First-principles data

Within PBEsol, the (0 0 1) surface of SrBaGe3 (space group Cmcm) (t_film = 10.5 Å) is found to have a surface energy of 0.6 J/m².

Within r2SCAN+SOC, the (11-20) surface of TlSbTeO6 (space group P312) (t_film = 7.9 Å) (remark: doubtful: it includes the strain energy of another functional's geometry) is found to have a surface energy of 0.9 J/m².